Pb3TeSe2 (space group P-3m1) by vdW-DF3-opt2 -> density 8.14 g/cm³, energy above competing phases 6 meV/atom
hexagonal Au$_2$CdIn$_2$ (space group P6$_3$/mmc, no. 194) by DFT-r2SCAN -> density 10.57 g/cm³, energy above competing phases 27 meV/atom, cohesive energy 2.79 eV/atom, states at Fermi level 0.36 per eV per atom
tetragonal MgHg$_2$Cd$_2$Te$_5$ (space group I$\bar{4}$m2, no. 119) by DFT-r2SCAN -> density 6.11 g/cm³, energy above competing phases 4 meV/atom, cohesive energy 2.13 eV/atom
HgCd5O6 (space group C2/m) by DFT-r2SCAN -> density 8.96 g/cm³, energy above competing phases 40 meV/atom, cohesive energy 2.97 eV/atom
monoclinic Sr$_2$P$_2$S$_6$ (space group P2$_1$/c, no. 14) by DFT-r2SCAN -> density 2.95 g/cm³, energy above competing phases -62 meV/atom, cohesive energy 4.12 eV/atom
cubic Zn$_7$In$_{16}$AlO$_{32}$ (space group P$\bar{4}$3m, no. 215) by r2SCANh -> density 6.68 g/cm³, energy above competing phases 57 meV/atom
tetragonal CuHg$_2$GaSe$_4$ (space group I$\bar{4}$, no. 82) by r2SCAN+rVV10 -> density 7.06 g/cm³, energy above competing phases 10 meV/atom, cohesive energy 2.81 eV/atom
rhombohedral BaMg$_2$(AsO$_4$)$_2$ (space group R$\bar{3}$, no. 148) by DFT-r2SCAN -> density 4.55 g/cm³, energy above competing phases -21 meV/atom, cohesive energy 4.96 eV/atom
orthorhombic LiAg$_7$Cr$_8$Hf$_8$S$_{32}$ (space group Fmm2, no. 42) by DFT-r2SCAN -> density 5.31 g/cm³, energy above competing phases 4 meV/atom, cohesive energy 4.72 eV/atom
rock-salt tantalum carbide (space group Fm$\bar{3}$m, no. 225) by DFT-r2SCAN -> density 14.43 g/cm³, cohesive energy 8.44 eV/atom, states at Fermi level 0.299 per eV per atom; vs measured: density 14.48 g/cm³ (theoretical density), cohesive energy 8.485 eV per atom (NaCl-type)
CaRhIn (space group Pnma) by r2SCAN+rVV10 -> density 6.64 g/cm³, energy above competing phases -14 meV/atom, cohesive energy 4.16 eV/atom, states at Fermi level 0.50 per eV per atom
Y3Zr2N4 (space group C2/m) by DFT-r2SCAN -> density 6.08 g/cm³, energy above competing phases 42 meV/atom, cohesive energy 6.49 eV/atom, states at Fermi level 0.29 per eV per atom